Calculated properties

PBEsol ΔSCF on r2SCAN+rVV10 geometries predicts that a C atom (in a molecule with no bond to the surface; bonded to 2 H, O and C) of intact adsorbed SiMe3(OEt) on hydroxylated α-Al2O3 (0001) facet with bridge-bonded OH at a surface concentration of 15.3/nm² (areal coverage of 0.73 per square nanometer) (remark: not checked against measurements) has a core-level C 1s binding-energy shift (relative to C bonded to 2 H, O and C in gaseous SiMe3(OEt)) of -0.82 eV. r2SCAN ΔSCF on r2SCAN+rVV10 geometries gives a C atom (in C10H9Ni; bonded to H and 2 C, and to 3 Mo of the surface) of reacted NiCp2 (split into C10H9Ni (on Mo) and H (on Mo)) on bare Mo(110) surface (areal coverage of 0.89 per square nanometer) (remark: not checked against measurements; other products may be lower) a core-level C 1s binding-energy shift (relative to C bonded to 4 H in gaseous CH4, after adding the adsorbate-free surface's work function) of -1.74 eV, an initial-state part of the C 1s shift (relative to C bonded to 4 H in gaseous CH4, after adding the adsorbate-free surface's work function) of 2.58 eV and a final-state (screening) part of the C 1s shift (relative to C bonded to 4 H in gaseous CH4, after adding the adsorbate-free surface's work function) of -4.32 eV. r2SCAN ΔSCF on r2SCAN+rVV10 geometries gives a C atom (bonded to H, 2 C and Ru; one of 10 alike) of intact adsorbed RuCp2 on amorphous HfO2 bearing 6.7 fluorine atoms per square nanometer (areal coverage of 0.84 per square nanometer) (remark: not checked against measurements; one small patch, and a learned potential made the glass; the surface is metastable, as it has a lower form) a core-level C 1s binding-energy shift (relative to C bonded to H, 2 C and Ru in gaseous RuCp2) of 0.44 eV, an initial-state part of the C 1s shift (relative to C bonded to H, 2 C and Ru in gaseous RuCp2) of 1.37 eV and a final-state (screening) part of the C 1s shift (relative to C bonded to H, 2 C and Ru in gaseous RuCp2) of -0.93 eV. r2SCAN ΔSCF on r2SCAN+rVV10 geometries gives a C atom (bonded to 3 H and N; one of 6 alike) of intact adsorbed ZrCp(NMe2)3 on dried non-crystalline SiO2 with strained, surface-exposed Si and free OH at an areal density of 1.4 nm⁻² (areal coverage of 0.69 per square nanometer) (remark: not checked against measurements; one small patch, and a learned potential made the glass; the surface is metastable, as it has a lower form; partly dissociated, with a bond stretched by over 18%; at best metastable, as a reacted form is lower) a core-level C 1s binding-energy shift (relative to C bonded to 3 H and N in gaseous ZrCp(NMe2)3) of 0.89 eV, an initial-state part of the C 1s shift (relative to C bonded to 3 H and N in gaseous ZrCp(NMe2)3) of 1.56 eV and a final-state (screening) part of the C 1s shift (relative to C bonded to 3 H and N in gaseous ZrCp(NMe2)3) of -0.67 eV. HSE06 ΔSCF on r2SCAN+rVV10 geometries gives a C atom (in C8H19N2Si; bonded to N and 3 C; one of 2 alike) of reacted SiH2(NHtBu)2 (split into C8H19N2Si (on N and Si), H (on Si) and 2 × H (on N)) on pristine β-Si3N4(0001) (areal coverage of 0.67 per square nanometer) (remark: not checked against measurements; the surface is metastable, as it has a lower form; other products may be lower) a core-level C 1s binding-energy shift (relative to C bonded to N and 3 C in gaseous SiH2(NHtBu)2) of 0.10 eV.